{"compound": "MoSeTe", "space_group": "R3m", "system": "sheet, 2 layers", "method": "LDA", "cleaving energy [J m-2]": 0.29}
{"compound": "1T-tin diselenide", "system": "isolated sheet, 2 layers", "method": "LDA", "cleaving energy [J m-2]": 0.21}
{"compound": "ordered Sb2Se2.5S0.5", "space_group": "Pmn21, No. 31", "system": "isolated sheet, 1 layer", "method": "PBE+D3(BJ)", "cleaving energy [J m-2]": 0.54}
{"compound": "Fe2AsCl", "space_group": "P4mm", "system": "sheet, 1 layer", "method": "rev-vdW-DF2", "cleaving energy [J m-2]": 0.36}
{"compound": "1T-SnSSe", "system": "isolated sheet, 4 layers", "method": "PBE+D3(BJ)", "cleaving energy [J m-2]": 0.37}
{"compound": "SnGeSb4Se8", "space_group": "Cm, No. 8", "system": "isolated sheet, 1 layer", "method": "PBE+D3(BJ)", "cleaving energy [J m-2]": 0.44}
{"compound": "3R-MoS2", "space_group": "R3m", "system": "sheet, 2 layers", "method": "PET-OMat-S+D3(BJ) (machine-learned potential)", "cleaving energy [J m-2]": 0.50}
{"compound": "beta-zirconium nitride chloride", "system": "isolated sheet, 1 layer", "method": "PBE+D3(BJ)", "cleaving energy [J m-2]": 0.28}
{"compound": "ordered MoS1.5Se0.5", "space_group": "P21/m, No. 11", "system": "isolated sheet, 2 layers", "method": "PET-OMat-S+D3(BJ) (machine-learned potential)", "cleaving energy [J m-2]": 0.53}
{"compound": "3R-niobium diselenide", "space_group": "R3m, No. 160", "system": "isolated sheet, 1 layer", "method": "rev-vdW-DF2", "cleaving energy [J m-2]": 0.41}
{"compound": "2H-tantalum disulfide", "space_group": "P63/mmc, No. 194", "system": "isolated sheet, 2 layers", "method": "rVV10", "cleaving energy [J m-2]": 0.50}
{"compound": "PbSnO2", "space_group": "P21/m, No. 11", "system": "isolated sheet, 2 layers", "method": "rev-vdW-DF2", "cleaving energy [J m-2]": 0.35}
{"compound": "AlCl3", "space_group": "C2/m", "system": "sheet, 1 layer", "method": "LDA", "cleaving energy [J m-2]": 0.21}
{"compound": "germanium carbide", "space_group": "P63/mmc, No. 194", "system": "isolated sheet, 3 layers", "method": "rev-vdW-DF2", "cleaving energy [J m-2]": 0.34}
{"compound": "TaWMoS6", "space_group": "Cm", "system": "sheet, 1 layer", "method": "PBE+D3(BJ)", "cleaving energy [J m-2]": 0.59}
{"compound": "HfTe2", "space_group": "P-3m1", "system": "sheet, 4 layers", "method": "PBE+D3(BJ)", "cleaving energy [J m-2]": 0.55}
{"compound": "ordered AlTe0.5Se0.5", "space_group": "R3m, No. 160", "system": "isolated sheet, 2 layers", "method": "PBE+D3(BJ)", "cleaving energy [J m-2]": 0.29}
{"compound": "1T-HfS2", "space_group": "P-3m1", "system": "sheet, 5 layers", "method": "PET-OMAD-S+D3(BJ) (machine-learned potential)", "cleaving energy [J m-2]": 0.70}
{"compound": "TaSnSe4", "space_group": "P2/m", "system": "sheet, 4 layers", "method": "r²SCAN+rVV10", "remark": "doubtful: it includes the strain energy of another functional's geometry", "cleaving energy [J m-2]": 0.33}
{"compound": "Ge2Sb2S5", "space_group": "P-3m1, No. 164", "system": "isolated sheet, 1 layer", "method": "r²SCAN+rVV10", "cleaving energy [J m-2]": 0.30}
{"compound": "ZrPtSe4", "space_group": "P2/m, No. 10", "system": "isolated sheet, 4 layers", "method": "PBE+D3(BJ)", "remark": "doubtful: the cells may differ in a second way, such as a distortion that only some of them made, so their differences needn't come from the stated change", "cleaving energy [J m-2]": -0.08}
{"compound": "Ga3Te2Se", "space_group": "Cm, No. 8", "system": "isolated sheet, 1 layer", "method": "MACE-MPA-0+D3(BJ) (machine-learned potential)", "cleaving energy [J m-2]": 0.32}
{"compound": "BiSbSeTe2", "space_group": "R3m, No. 160", "system": "isolated sheet, 3 layers", "method": "PET-OMAD-S+D3(BJ) (machine-learned potential)", "cleaving energy [J m-2]": 0.71}
{"compound": "antimony trisulfide", "space_group": "R-3m, No. 166", "system": "isolated sheet, 2 layers", "method": "PET-MAD-S 1.6+D3(BJ) (machine-learned potential)", "cleaving energy [J m-2]": 0.36}
{"compound": "indium monoselenide", "space_group": "R3m, No. 160", "system": "isolated sheet, 1 layer", "method": "PET-MAD-S 1.6+D3(BJ) (machine-learned potential)", "cleaving energy [J m-2]": 0.30}
{"compound": "In2NCl", "space_group": "Pmn21", "system": "sheet, 2 layers", "method": "LDA", "cleaving energy [J m-2]": 0.39}
{"compound": "WMo2S6", "space_group": "Cm, No. 8", "system": "isolated sheet, 2 layers", "method": "SevenNet-l3i5+D3(BJ) (machine-learned potential)", "cleaving energy [J m-2]": 0.57}
{"compound": "CdI2-type hafnium diselenide", "system": "isolated sheet, 3 layers", "method": "PET-OMAD-S+D3(BJ) (machine-learned potential)", "cleaving energy [J m-2]": 0.75}
{"compound": "SnPtS2Se2", "space_group": "Pm", "system": "sheet, 2 layers", "method": "PBE+D3(BJ)", "cleaving energy [J m-2]": 0.48}
{"compound": "Sb2SeTe2", "space_group": "R3m, No. 160", "system": "isolated sheet, 1 layer", "method": "PET-OMAD-S+D3(BJ) (machine-learned potential)", "cleaving energy [J m-2]": 0.80}
{"compound": "InGaSe2", "space_group": "P3m1", "system": "sheet, 1 layer", "method": "PET-MAD-S 1.6+D3(BJ) (machine-learned potential)", "cleaving energy [J m-2]": 0.30}
{"compound": "AsSbI6", "space_group": "R3, No. 146", "system": "isolated sheet, 1 layer", "method": "PBE+D3(BJ)", "cleaving energy [J m-2]": 0.22}